r2SCAN+rVV10 predicts that (dimethylamino)dimethyl(octyl)silane adsorbed on amorphous SiO<sub>2</sub> surface with an OH density of 4.1 nm⁻² (2.90 nm² cell) (remark: not checked against measurements; crowded by its periodic images; one patch of a glass that a learned potential made; the slab has a lower form) has an adsorption energy of the intact molecule, negative when bound of -1.35 eV.